DFT results

PBEsol+SOC gives PuCl3 (P63/m, no. 176) (remark: doubtful) a density of electronic states g(E) within roughly 0.2 eV on either side of the Fermi level of 1.963 states/eV per atom.

HSE06 gives Ta3W6NbMo2 (Immm) a density of electronic states g(E) within roughly 0.4 eV on either side of the Fermi level of 0.414 states/eV per atom.